{"compound": "low-density a-InGaZnO₄ model with ρ = 4.75 g·cm⁻³", "system": "Zn atom (bonded to 4 O at 1.89 to 2.08 Å), non-defective cell, melt-quench realization 3", "method": "r²SCAN with semicore states", "remark": "such values missed their lab check; a learned potential made the glass; the sign means little, as η is near 1", "⁶⁷Zn C_Q [MHz]": -21.9}
{"compound": "methylated amorphous SiO2 (a model of SiOCH), with 2.8 Si-CH3 and 1.4 OH per nm²", "system": "reaction [C4H9O3P]H* + HfCl4 → [C4H9O3P]HfCl3* + HCl at a full inhibitor layer of butylphosphonic acid (bound by BuPO3H2 + OH* → PC4H10O3* + H2O; 0.7 per nm²), 1.45 nm² cell", "method": "ωB97M-V//r²SCAN+rVV10", "remark": "not checked against measurements; a chelated product may be lower; one patch of a glass that a learned potential made; the slab may have a lower form", "reaction energy from the separated reactants to the separated products [eV]": -0.38}